First-principles data

Tl2Zr(PO4)2 (P-3)
functional: r2SCAN shifted to the HSE06 gap
ordinary refractive index at 589 nm: 1.84
refractive index n_c at 589 nm: 1.82

MgNi (P6_3/mmc)
functional: r2SCAN meta-GGA
average Bader charge of Mg: 1.53 e
average Bader charge of Ni: -1.53 e

Mg7In5 (C2/m)
functional: r2SCAN meta-GGA
g(E_F): 0.38 per eV per atom

Li4Sr3Ge2N6 (C2/m)
functional: HSE06 hybrid DFT
calculated lowest direct bandgap: 3.62 eV
calculated fundamental gap including spin–orbit effects: 3.39 eV

LaYPd2In4 (Amm2)
functional: r2SCAN meta-GGA
Pd–In nearest-neighbor distance: 2.77 Å
La–Pd nearest-neighbor distance: 3.00 Å
Y–Pd nearest-neighbor distance: 3.01 Å

Cs3TbY2S6 (C2/m)
functional: r2SCAN+rVV10
formation enthalpy: -2.18 eV per atom

Rb2ThSi3O9 (P6_3/m)
functional: r2SCAN meta-GGA
electron effective mass m_n* (density of states): 0.47 m_e
effective density of states in the conduction band at 300 K: 8.2e+18 per cm³
ΔE to next CB: 0.92 eV
hole effective mass m_p*: 3.9 m_e
hole density-of-states effective mass: 8.1 m_e
effective density of states in the valence band at 300 K: 5.8e+20 per cm³

K3VCl6 (P21/c)
functional: r2SCAN+U+rVV10
conduction-band effective mass 19° off the bc-plane normal: 20 m_e
electron mass parallel to the b-axis: 35 m_e

Sc4Pd15In (P4/mmm)
functional: r2SCAN meta-GGA
Sc 3d contribution to N(E_F) in states per eV per Sc atom: 0.39
Pd 4d contribution to N(E_F) in states per eV per Pd atom: 0.54
In 5s contribution to N(E_F) in states per eV per In atom: 0.16
In 5p contribution to N(E_F) in states per eV per In atom: 0.18

BaIr4B4 (P4_2/n)
functional: r2SCAN meta-GGA
total DOS at the Fermi energy calculated with SOC: 0.45 per eV per atom

BaScO3 (Pm-3m)
functional: r2SCAN meta-GGA
average Bader charge of Ba: 1.59 e
average Bader charge of Sc: 2.08 e
average Bader charge of O: -1.22 e

Cu2VO4(OH) (P212121)
functional: HSE06 hybrid DFT
calculated band gap: 3.33 eV

NaSb5O8 (P-1)
functional: r2SCAN meta-GGA
hole effective mass at 11° from [110]: 1.3 m_e
hole effective mass at 7° from [1−1−1]: 2.4 m_e
hole effective mass at 10° from [1−11]: 2.7 m_e

VRuIrZn (F-43m)
functional: r2SCAN meta-GGA
V 3d contribution to N(E_F) in states per eV per V atom: 0.35
Ru 4d contribution to N(E_F) in states per eV per Ru atom: 0.091
Ir 5d contribution to N(E_F) in states per eV per Ir atom: 0.071
Zn 3d contribution to N(E_F) in states per eV per Zn atom: 0.008

Ba3Pd7In2 (R-3m)
functional: r2SCAN meta-GGA
real part of the dielectric function at 633 nm: 1.5
optical dielectric constant (imaginary part, 633 nm): 17

Ca5Ga6 (Cmmm)
functional: r2SCAN meta-GGA
bare Drude plasma energy: 3.43 eV
minimum unscreened plasma energy over polarizations: 2.10 eV
lowest-energy plasmon: 12.34 eV
plasmonic quality factor −ε_1/ε_2 at 633 nm: 0.24
absorptance averaged over the solar spectrum in the opaque limit: 47 %
VLT (10 nm film): 33 %